Relaxed structures from a DFT study of interstitial H near the interface of Si2N2O on Si(001)

They can include metastable forms and reference structures, such as a clean host or a free molecule. Learned potentials proposed many of the starting structures, and made any amorphous part.

A periodic cell (H9N50O25Si161, net moment 1 μB), relaxed in r2SCAN:
245
Lattice="11.5491 0 0 0 11.5491 0 -0.0578 0.2343 28.0609" pbc="T T T"
H 3.541 5.659 0.029
O 7.333 7.474 0.095
N 11.331 0.214 0.18
N 3.449 3.192 0.446
Si 2.55 4.708 0.591
Si 9.531 3.944 0.741
Si 6.551 11.449 0.675
Si 1.391 0.286 0.888
Si 5.864 7.607 0.855
Si 1.329 7.777 0.908
Si 9.707 0.1 0.993
Si 5.094 3.579 0.977
Si 10.451 7.82 1.005
Si 9.596 5.888 2.098
Si 5.961 9.612 2.103
Si 1.894 9.786 2.053
Si 5.846 1.733 2.155
Si 9.568 2.072 2.246
Si 5.557 5.665 2.174
Si 9.751 9.683 2.27
Si 1.773 1.984 2.421
Si 1.87 5.958 2.389
Si 3.899 9.742 3.385
Si 3.849 1.884 3.527
Si 7.613 5.808 3.451
Si 7.67 1.986 3.601
Si 11.439 5.758 3.606
Si 7.781 9.612 3.579
Si 0.092 9.739 3.629
Si 11.424 2.039 3.709
Si 3.803 5.916 3.682
Si 3.839 3.875 4.874
Si 7.674 3.934 4.903
Si 7.678 7.696 4.92
Si 11.534 7.751 4.923
Si 3.867 7.878 4.917
Si 3.842 11.564 4.913
Si 7.713 11.575 4.92
Si 11.528 0.076 5.01
Si 11.484 3.926 5.046
Si 1.932 0.061 6.306
Si 1.933 3.886 6.273
Si 5.747 3.929 6.256
Si 9.549 3.92 6.336
Si 9.605 7.737 6.301
Si 1.926 7.775 6.275
Si 5.768 7.794 6.306
Si 5.774 11.598 6.271
Si 9.593 11.587 6.338
Si 5.764 2.002 7.616
Si 1.944 5.818 7.615
Si 5.741 5.834 7.642
Si 1.926 1.99 7.656
Si 9.583 1.985 7.67
Si 9.594 5.826 7.69
Si 1.901 9.688 7.662
Si 5.772 9.713 7.675
Si 9.584 9.665 7.687
Si -0.017 1.995 8.999
Si 3.85 2.019 8.998
Si 7.66 2 9.019
Si 0.016 5.793 8.984
Si 3.827 5.812 9.017
Si 7.657 5.824 9.029
Si -0.016 9.682 9.025
Si 3.834 9.71 9.024
Si 7.667 9.712 9.061
Si 0.009 7.714 10.325
Si 3.83 7.749 10.335
Si -0.015 0.088 10.366
Si 3.84 0.122 10.369
Si 7.664 0.112 10.411
Si -0.001 3.893 10.401
Si 3.821 3.901 10.421
Si 7.666 3.896 10.417
Si 7.652 7.755 10.362
Si 9.619 7.722 11.64
Si 9.617 0.103 11.73
Si 1.915 0.162 11.725
Si 5.727 7.72 11.709
Si 1.922 7.756 11.696
Si 5.731 0.125 11.775
Si 1.897 3.896 11.818
Si 5.738 3.879 11.794
Si 9.616 3.89 11.766
Si 9.628 9.652 12.947
Si 1.908 9.74 12.955
Si 5.699 9.673 12.986
Si 5.752 5.812 13.118
Si 1.924 5.87 13.117
Si 9.578 5.856 13.062
Si 9.66 1.98 13.181
Si 1.892 1.995 13.264
Si 5.724 2.009 13.257
Si 7.671 9.54 14.205
Si 3.777 9.698 14.337
Si 0.002 9.826 14.279
Si 11.495 5.993 14.391
Si 7.737 1.94 14.53
Si 3.854 5.803 14.51
Si 7.681 5.775 14.473
Si -0.03 2.041 14.694
Si 3.792 1.988 14.709
Si 7.662 11.367 15.591
Si 7.599 7.749 15.734
Si 3.779 7.806 15.719
Si -0.021 8 15.668
Si 7.824 3.889 15.909
Si 0.001 4.193 15.851
Si 3.801 11.444 15.906
Si 11.439 11.495 15.94
Si 3.807 4.008 16.086
Si 9.555 8.223 16.909
Si 5.849 10.695 16.894
Si 1.856 7.873 17.08
Si 5.65 8.18 17.063
Si 5.895 3.677 17.225
Si 1.83 11.11 17.249
Si 9.366 11.122 17.166
Si 9.74 4.421 17.328
Si 1.799 4.653 17.324
O 9.285 1.012 17.998
N 1.688 6.313 18.027
N 1.91 9.453 17.976
N 9.098 9.593 18.052
N 6.082 2.2 18.259
H 10.086 3.353 18.29
O 5.317 7.275 18.435
O 1.492 3.515 18.485
Si 9.765 6.586 18.467
N 1.935 0.669 18.591
N 6.304 4.701 18.624
Si 6.155 0.502 18.722
N 8.256 7.16 19.098
Si 1.726 2.211 19.408
Si 5.5 5.985 19.426
Si 8.847 1.465 19.482
Si 6.639 3.269 19.502
Si 8.292 8.857 19.478
N 11.017 7.057 19.643
N 4.856 11.22 19.6
Si 3.317 0.354 19.702
Si 1.113 6.566 19.68
Si 1.655 9.466 19.68
N 7.496 0.485 19.873
H 7.913 6.681 19.926
O 6.809 9.393 19.936
N 3.371 2.062 19.957
N 8.24 3.024 19.96
N 4.106 5.146 20.001
O 0.075 9.671 20.014
N 2.102 7.922 20.338
O 10.118 1.173 20.443
N 2.519 10.643 20.6
Si 4.116 3.42 20.661
Si 10.839 8.421 20.71
O 5.708 3.124 20.843
N 1.338 5.318 20.776
O 6.265 6.481 20.836
Si 5.504 10.021 20.751
N 0.804 2.489 20.921
N 9.222 8.809 20.941
Si 2.995 5.48 21.247
N 4.721 8.598 21.437
Si 7.483 0.352 21.591
Si 10.843 2.077 21.584
Si 8.429 3.28 21.674
O 10.041 3.508 21.775
Si 1.34 3.898 21.767
Si 3.067 8.141 21.808
N 3.055 3.882 21.877
N 6.015 11.153 21.988
H 7.691 4.457 22.11
Si 5.9 7.457 22.113
O -0.031 8.217 22.175
Si 2.414 10.797 22.273
N 8.699 10.994 22.345
N 8.029 1.789 22.486
N 3.041 6.592 22.521
Si 8.672 9.31 22.482
O 3.603 0.193 22.735
N 7.163 8.479 22.752
O 1.064 11.45 22.823
N 2.578 9.276 22.979
Si 5.126 0.344 23.225
N 10.743 1.441 23.21
Si 9.13 0.737 23.408
N 5.152 2.057 23.398
H 6.028 2.56 23.424
N 0.785 4.242 23.4
N 5.369 6.391 23.473
H 6.794 8.796 23.65
Si 11.076 8.089 23.729
Si 0.802 1.101 23.886
O 7.925 6.043 23.874
N 10.499 6.51 23.901
N 9.718 9.142 23.915
N 2.186 2.142 23.967
Si 3.759 5.993 24
Si 3.853 2.621 24.319
Si 11.292 5.107 24.353
N 3.47 4.336 24.46
Si 6.508 5.98 24.63
Si 2.171 9.388 24.631
Si 1.861 3.701 24.676
Si 9.197 5.953 24.823
N 0.852 8.242 24.821
N 5.421 11.376 24.819
H 1.748 10.721 24.926
N 8.536 11.599 24.916
N 9.875 4.368 25.026
H 5.257 10.425 25.121
O 6.524 4.501 25.291
Si 9.204 10.057 25.284
O 0.547 0.723 25.445
N 3.195 6.834 25.404
O 3.424 9.344 25.735
N 0.705 5.529 25.759
Si 1.495 7.018 25.839
O 6.426 7.151 25.766
N 4.108 2.071 25.983
Si 5.419 0.99 26.079
O 8.07 9.22 26.116
N 6.87 1.972 26.161
O 8.912 6.713 26.232
N 1.608 3.218 26.346
O 10.412 10.498 26.289
Si 8.267 1.003 26.383
N 9.805 1.765 26.367
Si 9.795 3.464 26.472
Si 10.98 0.485 26.555
Si 6.888 3.632 26.639
Si 7.692 7.73 26.602
Si 3.514 7.995 26.654
Si 2.896 2.371 27.158
Si 0.826 4.496 27.179
N 8.398 3.917 27.386
N 1.922 7.744 27.361
O 5.452 11.665 27.466
O 5.765 4.16 27.639
O 2.389 0.923 27.746
N 10.844 4.052 27.719
O 4.689 8.085 27.73
H 9.984 8.197 27.656
N 8.148 0.283 28.01

A periodic cell (H9N50O25Si161, charge -1), relaxed in r2SCAN:
245
Lattice="11.5491 0 0 0 11.5491 0 -0.0578 0.2343 28.0609" pbc="T T T"
O 7.346 7.469 0.08
N 11.318 0.239 0.186
N 3.552 3.24 0.521
Si 9.445 3.89 0.707
Si 6.54 11.488 0.669
Si 1.375 7.629 0.85
Si 5.881 7.632 0.838
Si 1.388 0.255 0.893
Si 9.692 0.081 0.987
Si 5.144 3.672 0.996
Si 10.49 7.763 0.994
Si 2.12 3.715 1.442
Si 1.905 9.693 1.995
Si 9.614 5.838 2.085
Si 5.972 9.63 2.09
Si 5.866 1.774 2.156
Si 5.595 5.714 2.194
Si 9.765 9.643 2.24
Si 9.531 2.035 2.26
Si 1.926 5.848 2.362
Si 1.754 1.806 2.614
Si 3.902 9.705 3.368
Si 7.646 5.797 3.458
Si 3.901 1.802 3.586
Si 7.664 1.942 3.638
Si 11.475 5.734 3.599
Si 7.797 9.587 3.565
Si 0.107 9.702 3.599
Si 3.825 5.888 3.694
Si 11.352 1.972 3.783
Si 3.854 3.834 4.878
Si 7.681 3.912 4.907
Si -0.01 7.728 4.913
Si 7.691 7.68 4.922
Si 3.877 7.854 4.918
Si 3.882 11.489 4.949
Si 7.723 11.528 4.939
Si 11.51 11.555 5.037
Si 11.487 3.905 5.05
Si 1.941 3.859 6.271
Si 5.756 3.9 6.263
Si 9.554 3.902 6.343
Si 9.615 7.719 6.303
Si 1.931 7.755 6.271
Si 5.778 7.768 6.309
Si 5.797 11.539 6.305
Si 1.94 11.576 6.306
Si 9.591 11.535 6.368
Si 5.775 1.969 7.618
Si 1.949 5.796 7.61
Si 5.747 5.808 7.645
Si 1.933 1.962 7.652
Si 9.591 1.959 7.67
Si 9.599 5.808 7.693
Si 9.585 9.627 7.715
Si 1.907 9.661 7.668
Si 5.787 9.668 7.704
Si -0.009 1.974 8.997
Si 3.857 1.995 8.997
Si 7.669 1.977 9.021
Si 0.023 5.776 8.984
Si 3.831 5.793 9.016
Si 7.663 5.806 9.032
Si -0.006 9.659 9.036
Si 3.838 9.684 9.033
Si 7.675 9.678 9.088
Si 0.016 7.693 10.331
Si 3.833 7.726 10.341
Si 3.845 0.103 10.372
Si 7.671 0.094 10.417
Si 0.005 3.876 10.398
Si 3.826 3.881 10.418
Si 7.673 3.876 10.416
Si 7.657 7.726 10.377
Si -0.009 11.621 10.367
Si 9.626 7.706 11.645
Si 1.919 0.15 11.726
Si 1.925 7.74 11.701
Si 5.73 7.702 11.715
Si 9.624 11.641 11.733
Si 5.736 0.113 11.777
Si 1.902 3.883 11.817
Si 5.744 3.865 11.793
Si 9.623 3.877 11.765
Si 9.631 9.64 12.947
Si 1.91 9.728 12.954
Si 5.706 9.66 12.984
Si 5.756 5.798 13.12
Si 9.583 5.844 13.063
Si 1.927 5.858 13.119
Si 9.665 1.97 13.182
Si 1.895 1.986 13.264
Si 5.729 1.999 13.257
Si 7.675 9.535 14.206
Si 3.782 9.693 14.329
Si 0.002 9.823 14.277
Si 11.497 5.992 14.39
Si 7.742 1.934 14.531
Si 3.858 5.798 14.507
Si 7.687 5.767 14.474
Si -0.027 2.04 14.695
Si 3.796 1.985 14.706
Si 7.665 11.363 15.592
Si 7.603 7.743 15.733
Si 3.781 7.805 15.711
Si -0.022 8.001 15.669
Si 0 4.198 15.849
Si 7.83 3.884 15.91
Si 3.807 11.438 15.896
Si 11.44 11.492 15.937
Si 3.808 4.008 16.08
Si 9.555 8.223 16.914
Si 5.85 10.693 16.894
Si 1.861 7.882 17.075
Si 5.653 8.181 17.054
Si 5.894 3.677 17.216
Si 1.837 11.107 17.235
Si 9.367 11.121 17.169
Si 9.743 4.424 17.333
Si 1.802 4.667 17.313
O 9.285 1.005 18.005
N 1.691 6.327 18.014
N 1.917 9.458 17.968
N 9.092 9.594 18.049
N 6.076 2.198 18.24
H 10.094 3.35 18.285
O 1.491 3.509 18.445
O 5.319 7.274 18.418
Si 9.77 6.593 18.479
N 1.936 0.663 18.567
N 6.306 4.702 18.61
Si 6.145 0.504 18.722
N 8.257 7.17 19.098
Si 1.719 2.207 19.374
Si 5.502 5.987 19.417
Si 8.842 1.458 19.49
Si 6.635 3.265 19.486
Si 8.287 8.867 19.487
N 11.022 7.068 19.645
N 4.844 11.221 19.594
Si 3.307 0.36 19.701
Si 1.122 6.581 19.675
Si 1.646 9.487 19.676
N 7.48 0.489 19.873
N 3.368 2.071 19.918
N 8.233 3.021 19.94
H 7.907 6.69 19.922
O 6.805 9.408 19.943
N 4.115 5.148 19.99
O 0.059 9.686 19.978
N 2.095 7.948 20.332
O 10.104 1.169 20.458
Si 4.115 3.419 20.643
N 2.488 10.67 20.607
N 1.357 5.311 20.729
Si 10.844 8.441 20.708
O 5.705 3.111 20.823
O 6.268 6.507 20.813
Si 5.498 10.044 20.765
N 0.793 2.474 20.859
N 9.225 8.822 20.94
Si 2.997 5.478 21.238
N 4.715 8.621 21.435
Si 7.461 0.37 21.599
Si 10.843 2.092 21.586
Si 8.411 3.283 21.659
O 10.018 3.513 21.738
Si 1.343 3.872 21.719
Si 3.057 8.172 21.811
N 3.058 3.874 21.854
N 5.985 11.191 21.998
H 7.675 4.469 22.077
Si 5.904 7.478 22.096
O -0.014 8.278 22.169
Si 2.386 10.844 22.289
N 8.684 11.011 22.334
N 8.005 1.804 22.483
N 3.043 6.612 22.492
Si 8.675 9.33 22.482
O 3.575 0.268 22.692
N 7.164 8.502 22.737
O 1.071 11.537 22.865
N 2.57 9.317 22.99
Si 5.084 0.412 23.226
N 10.717 1.464 23.217
N 0.698 4.123 23.255
Si 9.116 0.753 23.403
N 5.091 2.116 23.423
N 5.387 6.413 23.433
H 5.959 2.631 23.482
H 6.785 8.822 23.63
Si 11.082 8.109 23.725
N 10.455 6.544 23.809
Si 0.794 1.202 23.929
O 7.922 6.032 23.868
N 9.723 9.171 23.911
Si 3.781 6.027 23.967
N 2.128 2.259 24.088
Si 11.282 5.115 24.147
Si 3.775 2.698 24.35
N 3.468 4.406 24.438
Si 6.503 5.983 24.606
Si 2.137 9.413 24.652
Si 1.798 3.954 24.786
Si 9.214 5.969 24.797
N 0.845 8.246 24.837
N 5.348 11.417 24.817
H 1.682 10.739 24.928
N 8.495 11.598 24.898
N 9.904 4.404 24.985
H 5.165 10.467 25.11
O 6.47 4.497 25.248
N 0.942 5.47 25.276
N 3.278 6.908 25.348
Si 9.195 10.075 25.278
O 0.542 0.782 25.482
Si 1.56 6.939 25.741
O 6.438 7.146 25.753
O 3.388 9.41 25.767
N 4.107 2.152 26.018
Si 5.376 1.027 26.08
N 6.843 1.98 26.148
O 8.07 9.228 26.114
O 8.939 6.74 26.203
N 9.768 1.773 26.32
O 10.395 10.531 26.287
Si 8.239 1.012 26.362
Si 9.783 3.48 26.413
N 1.68 3.409 26.495
Si 10.955 0.52 26.558
Si 6.85 3.645 26.598
Si 7.704 7.731 26.583
Si 3.529 8.026 26.626
Si 2.938 2.48 27.219
N 8.363 3.935 27.316
N 1.975 7.666 27.311
O 5.431 11.694 27.468
O 5.782 4.213 27.635
N 10.749 3.934 27.732
Si 0.822 4.334 27.665
H 0.814 5.803 27.719
O 4.697 8.077 27.72
H 10.016 8.157 27.65
O 2.38 1.031 27.812
N 8.135 0.295 28

A periodic cell (H9N50O25Si161, charge +1), relaxed in HSE06:
245
Lattice="11.5491 0 0 0 11.5491 0 -0.0578 0.2343 28.0609" pbc="T T T"
O 7.34 7.498 0.1
N 11.319 0.219 0.167
N 3.503 3.352 0.349
Si 9.493 3.89 0.743
Si 6.542 11.49 0.681
Si 1.368 0.34 0.899
Si 5.104 3.694 0.94
Si 5.903 7.642 0.906
Si 9.697 0.095 0.987
Si 1.345 7.787 0.97
Si 10.462 7.804 1.024
Si 2.077 4.013 1.158
Si 5.815 1.807 2.121
Si 9.624 5.855 2.098
Si 5.965 9.66 2.121
Si 1.893 9.828 2.067
Si 5.59 5.707 2.204
Si 9.523 2.05 2.267
Si 9.752 9.682 2.269
Si 1.671 2.08 2.427
Si 1.923 5.975 2.38
Si 3.898 9.764 3.396
Si 3.809 1.915 3.495
Si 7.648 5.812 3.464
Si 7.623 1.988 3.608
Si 11.473 5.775 3.612
Si 7.787 9.623 3.591
Si 0.086 9.755 3.635
Si 3.829 5.931 3.704
Si 11.357 2.046 3.756
Si 3.828 0.049 4.901
Si 3.833 3.881 4.876
Si 7.671 3.937 4.911
Si 7.682 7.704 4.925
Si 11.532 7.768 4.927
Si 3.865 7.901 4.926
Si 7.697 11.584 4.928
Si 11.51 0.082 5.029
Si 11.477 3.949 5.062
Si 1.925 0.075 6.307
Si 5.756 0.063 6.27
Si 1.93 3.896 6.279
Si 5.741 3.938 6.258
Si 9.541 3.939 6.348
Si 1.922 7.788 6.28
Si 5.768 7.804 6.309
Si 9.603 7.751 6.307
Si 9.577 11.6 6.348
Si 5.76 2.013 7.618
Si 1.939 5.829 7.617
Si 5.733 5.843 7.644
Si 1.922 2 7.661
Si 9.58 1.999 7.677
Si 9.585 5.843 7.699
Si 1.898 9.701 7.663
Si 5.761 9.725 7.673
Si 9.576 9.678 7.692
Si -0.019 2.004 9.003
Si 3.847 2.026 9
Si 7.655 2.01 9.021
Si 0.011 5.802 8.987
Si 3.821 5.82 9.02
Si 7.647 5.836 9.034
Si 3.828 9.717 9.026
Si 11.529 9.693 9.026
Si 7.657 9.723 9.06
Si 0.005 7.723 10.325
Si 3.824 7.757 10.335
Si -0.018 0.096 10.366
Si 3.836 0.129 10.368
Si 7.659 0.121 10.411
Si -0.005 3.902 10.403
Si 3.816 3.907 10.421
Si 7.66 3.905 10.418
Si 7.643 7.767 10.363
Si 9.614 7.729 11.637
Si 9.613 0.108 11.728
Si 1.913 0.167 11.723
Si 5.718 7.73 11.71
Si 1.916 7.76 11.697
Si 5.726 0.132 11.774
Si 1.893 3.9 11.818
Si 5.732 3.885 11.794
Si 9.611 3.896 11.765
Si 9.627 9.657 12.945
Si 1.907 9.745 12.951
Si 5.695 9.681 12.986
Si 5.745 5.82 13.114
Si 1.921 5.873 13.117
Si 9.573 5.861 13.059
Si 9.656 1.983 13.177
Si 1.888 1.997 13.26
Si 5.719 2.013 13.254
Si 7.668 9.548 14.199
Si 3.773 9.7 14.337
Si 0.002 9.829 14.275
Si 11.491 5.992 14.388
Si 7.732 1.944 14.524
Si 3.85 5.803 14.508
Si 7.673 5.783 14.465
Si 3.788 1.986 14.704
Si 11.515 2.038 14.687
Si 7.66 11.371 15.589
Si 3.776 7.807 15.717
Si 7.597 7.758 15.724
Si -0.023 8.001 15.66
Si -0.003 4.186 15.845
Si 7.813 3.895 15.896
Si 3.797 11.443 15.906
Si 11.437 11.494 15.938
Si 3.806 4.001 16.079
Si 9.553 8.233 16.897
Si 5.847 10.691 16.889
Si 1.852 7.868 17.072
Si 5.652 8.18 17.053
Si 5.894 3.666 17.225
Si 9.366 11.123 17.162
Si 9.727 4.426 17.306
Si 1.797 4.639 17.317
Si 1.829 11.109 17.252
O 9.291 1.005 18.009
N 1.689 6.301 18.019
N 1.903 9.448 17.975
N 9.107 9.594 18.047
N 6.085 2.194 18.267
H 10.043 3.365 18.283
Si 9.765 6.588 18.44
O 5.327 7.266 18.423
O 1.495 3.512 18.496
N 1.947 0.671 18.599
N 6.299 4.686 18.626
Si 6.163 0.497 18.718
N 8.264 7.159 19.085
Si 1.732 2.213 19.419
Si 5.504 5.979 19.411
Si 8.849 1.461 19.485
Si 6.638 3.262 19.509
Si 8.308 8.853 19.463
N 11.022 7.047 19.622
N 4.865 11.221 19.604
Si 3.324 0.353 19.697
Si 1.111 6.554 19.659
Si 1.664 9.451 19.672
N 7.499 0.48 19.876
H 7.92 6.678 19.908
O 6.825 9.389 19.93
N 3.368 2.058 19.98
N 8.239 3.016 19.974
N 4.106 5.146 20
O 0.096 9.649 20.048
N 2.119 7.9 20.326
O 10.121 1.174 20.449
N 2.531 10.631 20.59
Si 4.115 3.425 20.662
Si 10.849 8.389 20.704
Si 5.523 10.019 20.736
O 5.704 3.132 20.85
N 1.328 5.325 20.786
O 6.27 6.47 20.825
N 0.807 2.496 20.946
N 9.236 8.791 20.932
Si 2.983 5.487 21.224
N 4.738 8.594 21.432
Si 7.5 0.333 21.587
Si 10.843 2.068 21.592
Si 8.432 3.257 21.685
O 10.042 3.491 21.801
Si 1.332 3.913 21.785
Si 3.087 8.137 21.777
N 3.052 3.901 21.881
N 6.036 11.123 21.991
H 7.691 4.426 22.139
Si 5.925 7.458 22.086
O -0.032 8.146 22.173
Si 2.42 10.784 22.255
N 8.716 10.973 22.34
N 8.041 1.762 22.492
N 3.055 6.592 22.521
Si 8.695 9.291 22.469
N 7.182 8.465 22.742
O 3.616 11.707 22.736
N 2.566 9.256 22.945
O 1.081 11.396 22.868
Si 5.14 0.301 23.22
N 10.755 1.411 23.213
Si 9.136 0.71 23.408
N 5.171 2.011 23.388
H 6.05 2.508 23.423
N 0.812 4.277 23.46
N 5.394 6.381 23.462
H 6.795 8.81 23.62
Si 11.091 8.053 23.725
Si 0.799 1.065 23.891
Si 3.81 5.901 23.903
O 7.953 6.052 23.88
N 9.749 9.123 23.905
N 2.198 2.102 23.953
N 10.531 6.491 23.979
Si 3.875 2.56 24.304
N 3.507 4.286 24.439
Si 11.317 5.097 24.463
Si 1.891 3.639 24.646
Si 6.536 5.968 24.624
Si 2.201 9.345 24.589
N 0.914 8.187 24.814
N 5.403 11.348 24.824
Si 9.204 5.929 24.852
N 8.521 11.561 24.905
N 9.877 4.346 25.046
H 1.854 10.671 25.021
H 5.313 10.389 25.124
O 6.544 4.477 25.251
Si 9.209 10.031 25.271
O 0.57 0.692 25.454
N 3.243 6.575 25.567
O 3.512 9.081 25.576
O 6.421 7.118 25.777
N 0.621 5.566 25.945
N 4.118 2.062 25.973
Si 1.406 7.025 25.95
Si 5.42 0.967 26.078
N 6.86 1.95 26.148
H 3.332 5.691 26.08
O 8.082 9.179 26.089
N 9.792 1.724 26.317
N 1.644 3.277 26.323
O 8.893 6.671 26.262
O 10.416 10.476 26.273
Si 8.255 0.971 26.373
Si 10.972 0.463 26.544
Si 9.757 3.413 26.467
Si 6.877 3.614 26.615
Si 7.69 7.708 26.608
Si 3.543 7.943 26.717
Si 2.937 2.442 27.151
Si 0.779 4.406 27.287
N 8.37 3.865 27.382
N 1.975 7.72 27.412
O 5.449 11.652 27.465
O 5.781 4.224 27.592
N 10.784 3.94 27.72
H 10.028 8.171 27.664
O 2.382 1.034 27.788
O 4.699 8.037 27.777
N 8.139 0.285 28.006

A periodic cell (H9N50O25Si161, net moment 1 μB), relaxed in HSE06:
245
Lattice="11.5491 0 0 0 11.5491 0 -0.0578 0.2343 28.0609" pbc="T T T"
O 7.319 7.49 0.074
N 11.34 0.214 0.182
N 3.484 3.271 0.451
Si 9.536 3.955 0.726
Si 6.555 11.499 0.675
Si 5.859 7.632 0.841
Si 1.396 0.226 0.899
Si 1.35 7.664 0.882
Si 9.714 0.096 0.987
Si 5.089 3.676 0.979
Si 10.469 7.787 1.019
Si 2.086 3.717 1.41
Si 1.9 9.699 2.034
Si 5.842 1.788 2.147
Si 9.611 5.871 2.125
Si 5.964 9.637 2.088
Si 9.576 2.066 2.24
Si 5.569 5.711 2.191
Si 9.762 9.669 2.26
Si 1.886 5.846 2.36
Si 1.742 1.8 2.588
Si 3.904 9.713 3.381
Si 7.623 5.802 3.463
Si 3.888 1.821 3.578
Si 7.673 1.979 3.599
Si 11.462 5.75 3.629
Si 7.786 9.598 3.568
Si 0.098 9.712 3.623
Si 3.799 5.886 3.687
Si 11.36 1.984 3.792
Si 3.843 3.842 4.881
Si 7.678 3.921 4.909
Si 7.68 7.69 4.923
Si 11.532 7.74 4.935
Si 3.862 7.855 4.918
Si 3.867 11.506 4.948
Si 7.718 11.559 4.914
Si 11.509 11.57 5.049
Si 11.487 3.912 5.065
Si 1.939 3.867 6.282
Si 5.751 3.906 6.262
Si 9.548 3.909 6.348
Si 9.601 7.726 6.309
Si 1.926 7.764 6.284
Si 5.766 7.772 6.307
Si 1.936 11.586 6.316
Si 5.795 11.56 6.29
Si 9.578 11.551 6.362
Si 5.768 1.978 7.619
Si 1.946 5.803 7.618
Si 5.742 5.814 7.645
Si 1.929 1.97 7.662
Si 9.583 1.967 7.674
Si 9.592 5.815 7.698
Si 9.574 9.64 7.71
Si 1.903 9.671 7.675
Si 5.78 9.681 7.69
Si -0.016 1.981 9.001
Si 3.853 2.003 9.001
Si 7.662 1.984 9.024
Si 0.017 5.781 8.987
Si 3.829 5.799 9.02
Si 7.656 5.81 9.036
Si -0.016 9.668 9.034
Si 3.837 9.696 9.032
Si 7.665 9.687 9.083
Si 0.011 7.701 10.33
Si 3.831 7.736 10.338
Si 3.841 0.11 10.374
Si 7.662 0.098 10.417
Si -0.001 3.881 10.401
Si 3.821 3.887 10.421
Si 7.666 3.882 10.42
Si 7.651 7.734 10.376
Si -0.015 11.626 10.369
Si 9.621 7.711 11.644
Si 1.915 0.154 11.726
Si 1.923 7.745 11.698
Si 5.724 7.711 11.715
Si 9.617 11.643 11.732
Si 5.73 0.119 11.779
Si 1.897 3.886 11.818
Si 5.737 3.87 11.795
Si 9.617 3.881 11.767
Si 9.629 9.643 12.947
Si 1.908 9.732 12.953
Si 5.699 9.667 12.987
Si 5.749 5.806 13.118
Si 9.58 5.847 13.063
Si 1.924 5.862 13.118
Si 9.66 1.972 13.181
Si 1.89 1.987 13.263
Si 5.723 2.003 13.258
Si 7.672 9.54 14.202
Si 3.776 9.694 14.334
Si 0.002 9.824 14.277
Si 11.495 5.992 14.391
Si 7.736 1.939 14.528
Si 3.853 5.799 14.508
Si 7.679 5.775 14.467
Si -0.031 2.037 14.693
Si 3.791 1.983 14.707
Si 7.661 11.366 15.589
Si 3.776 7.805 15.716
Si 7.598 7.751 15.727
Si -0.024 8.001 15.668
Si -0.002 4.193 15.848
Si 7.82 3.892 15.9
Si 3.801 11.437 15.902
Si 11.44 11.49 15.939
Si 3.806 4.005 16.078
Si 9.549 8.232 16.906
Si 5.849 10.689 16.892
Si 1.854 7.875 17.079
Si 5.653 8.179 17.051
Si 5.895 3.671 17.221
Si 1.835 11.104 17.249
Si 9.365 11.123 17.163
Si 9.731 4.433 17.315
Si 1.799 4.655 17.316
O 9.288 1.003 18.007
N 1.688 6.315 18.017
N 1.912 9.453 17.976
N 9.097 9.598 18.044
N 6.083 2.197 18.251
H 10.057 3.364 18.278
O 5.328 7.264 18.413
O 1.498 3.502 18.462
Si 9.765 6.599 18.461
N 1.944 0.661 18.59
N 6.306 4.693 18.616
Si 6.154 0.502 18.721
N 8.261 7.174 19.095
Si 1.731 2.208 19.395
Si 5.505 5.982 19.412
Si 8.845 1.46 19.485
Si 6.64 3.262 19.495
Si 8.294 8.87 19.473
N 11.021 7.063 19.632
N 4.857 11.223 19.596
Si 3.318 0.354 19.703
Si 1.117 6.572 19.669
Si 1.659 9.473 19.68
N 7.488 0.492 19.876
N 3.372 2.062 19.948
N 8.242 3.022 19.95
H 7.906 6.696 19.916
O 6.814 9.41 19.935
N 4.115 5.141 19.986
O 0.081 9.675 20.014
N 2.103 7.927 20.33
O 10.111 1.174 20.451
Si 4.12 3.423 20.646
N 2.523 10.647 20.611
N 1.352 5.315 20.748
Si 10.843 8.424 20.7
O 5.709 3.12 20.833
O 6.26 6.494 20.818
Si 5.511 10.04 20.755
N 0.803 2.487 20.896
N 9.229 8.827 20.931
Si 3 5.484 21.227
N 4.723 8.618 21.435
Si 7.478 0.365 21.595
Si 10.845 2.083 21.579
Si 8.43 3.278 21.661
Si 1.351 3.89 21.74
O 10.039 3.509 21.76
Si 3.069 8.157 21.796
N 3.063 3.888 21.862
N 6.004 11.179 21.993
H 7.695 4.459 22.095
Si 5.902 7.471 22.094
O -0.04 8.211 22.166
Si 2.41 10.81 22.286
N 8.69 11.005 22.35
N 8.029 1.796 22.482
N 3.059 6.603 22.492
Si 8.676 9.322 22.473
N 7.164 8.496 22.73
O 3.597 0.201 22.758
O 1.082 11.491 22.846
N 2.562 9.28 22.978
Si 5.118 0.372 23.235
N 10.743 1.454 23.208
N 0.769 4.229 23.34
Si 9.133 0.75 23.402
N 5.124 2.081 23.417
H 5.989 2.6 23.428
N 5.38 6.409 23.453
H 6.78 8.83 23.613
Si 11.069 8.084 23.718
Si 0.806 1.148 23.899
O 7.92 6.055 23.86
N 10.479 6.513 23.888
N 9.724 9.155 23.907
N 2.155 2.211 24.008
Si 3.776 6.005 23.966
Si 3.814 2.653 24.332
Si 11.258 5.083 24.265
N 3.467 4.371 24.445
Si 6.509 6.007 24.62
Si 2.142 9.367 24.63
Si 1.836 3.819 24.717
Si 9.186 5.96 24.814
N 0.849 8.194 24.808
N 5.42 11.405 24.826
H 1.653 10.676 24.934
N 8.549 11.623 24.918
N 9.855 4.373 24.995
H 5.231 10.461 25.134
O 6.527 4.539 25.301
Si 9.217 10.078 25.276
N 3.218 6.843 25.37
O 0.557 0.753 25.456
N 0.79 5.419 25.609
O 6.432 7.194 25.737
O 3.397 9.351 25.735
Si 1.522 6.956 25.787
N 4.114 2.109 25.998
Si 5.425 1.028 26.075
O 8.098 9.235 26.116
N 6.88 1.999 26.158
O 8.903 6.72 26.22
O 10.423 10.52 26.28
Si 8.275 1.025 26.387
N 9.814 1.787 26.379
N 1.664 3.265 26.401
Si 9.784 3.488 26.451
Si 10.985 0.505 26.556
Si 6.888 3.656 26.638
Si 7.695 7.751 26.586
Si 3.506 7.991 26.63
Si 2.932 2.417 27.193
Si 0.824 4.508 27.179
N 1.931 7.683 27.327
N 8.397 3.928 27.384
O 5.463 11.706 27.465
O 5.783 4.191 27.645
N 10.817 4.129 27.67
O 4.659 8.034 27.729
H 9.994 8.145 27.672
O 2.401 0.986 27.819
H 1.537 5.533 27.95
N 8.154 0.306 28.012
